Formula	Space group	Case	observed	Theory	Remark	Result
Ti5N2	C2/c	-	-	r2SCAN, from the optical spectrum	-	Drude plasma frequency 2.07 eV
Hf2TiWAl3	P6mm	-	-	r²SCAN	-	magnetic moment per atom 0.0 Bohr magnetons per atom
Ba<sub>2</sub>PtO<sub>3</sub>	No. 71	-	-	r²SCAN	-	calculated energy band gap 0.4 eV
TiNiZn<sub>2</sub>(110)	No. 216	spin-paired calculation	-	r²SCAN	-	γ<sub>surf</sub> 1.8 J/m2
Li2Ti3O6	I41/amd	-	-	r²SCAN	-	incompressibility 177 GPa
V<sub>5</sub>CN<sub>4</sub>	No. 187	-	-	r²SCAN	the magnetic order is undecided	magnetic moment per atom 0.1 Bohr magnetons per atom
CuAlO2	I-4m2	-	CuAlO2 (delafossite, R-3m): density = 5.06 g/cm³	r2SCAN+U	-	theoretical density 4.07 g/cm^3; ΔE vs. competing phases 157 meV/atom
Tb<sub>2</sub>NiZnGe<sub>2</sub>H<sub>4</sub>	No. 187	-	-	r²SCAN	-	mean atomic volume 12 A^3/atom
MgGe<sub>3</sub>Se<sub>4</sub>	No. 146	-	-	B3LYP	-	ΔE<sub>f</sub> -0.5 eV atom⁻¹
NbNiTe<sub>2</sub>	No. 53	-	-	r2SCAN+rVV10	-	mean atomic volume 23 A^3/atom
ZnAlON	No. 26	-	-	r²SCAN	-	modulus of elasticity in shear 79 GPa; E 206 GPa
Lu<sub>3</sub>TaO<sub>7</sub>(011)	No. 20	-	-	r²SCAN	-	γ<sub>surf</sub> 1.0 J/m2